| compound | space group | system | method | remark | result |
|---|---|---|---|---|---|
| KNaTiF6 | P312 | neutral Ti interstitial, 27-atom cell, from the pure elements | SevenNet-l3i5 (machine-learned potential) | - | defect formation enthalpy ΔH_f 0.56 eV |
| monoclinic YNbO4 | - | substitutional hafnium impurity at the yttrium site, 1-in-8 replacement | r²SCAN+D3(BJ) | doubtful: it includes the strain energy of another functional's geometry | substitution energy 2.13 eV |
| monoclinic In4Ga2As5Sb | P2 | - | HSE06 | - | computed largest energy gap near the Fermi level 0.398 eV; computed occupied-unoccupied gap 0.398 eV |
| MgAl2O4 spinel | - | substitutional lead impurity at the magnesium site, 1-in-8 replacement | HSEsol | - | computed largest energy gap near the Fermi level 4.187 eV; computed occupied-unoccupied gap 4.187 eV |
| NbMo15 | Pm-3m | - | rMS-RPBEl | - | DOS within ~0.4 eV of E_F 0.583 states/eV per atom |
| Rb2NiH4 | I4/mmm | (100) surface, 14.6 Å film | GAM | - | surface energy σ 0.24 J/m² |
| tetragonal ScZr3Pd12 | P4/mmm | substitutional cobalt impurity at the palladium site (site 4 of 5), 1-in-24 replacement | r²SCAN | - | DOS within ~0.4 eV of E_F 0.149 states/eV per atom; spin polarization around the Fermi energy -45.27 %; M_tot per cell 1.348 μ_B; maximum site-projected spin moment 1.645 μ_B |
| tetragonal La2Pd2Ge | P4/mbm | - | HSE06 | - | DOS within ~0.2 eV of E_F 0.501 states/eV per atom |